## zinc monoselenide (ZnSe)
rMS-RPBEl results
calculated widest gap near the Fermi level: 1.632 eV
calculated gap between filled and empty levels: 1.632 eV
lab value: band gap = 2.7 eV (bulk)

## chromium rhodium telluride (CrRh₂Te₄) (space group #12), (001)-oriented surface, 5.9 Å slab
DFT-HSE06 results
remark: doubtful: it includes the strain energy of another functional's geometry
surface energy: 1.22 J/m²

## WVS₃Te (space group #156)
PBEsol+DMFT results
largest lasting moment of a d shell in the paramagnet: 0.672 μB
largest instantaneous moment of a d shell: 1.919 μB

## niobium ruthenium silicide (Nb₂RuSi₂) (space group #127)
DFT-PBEsol results
calculated band gap: 0.00 eV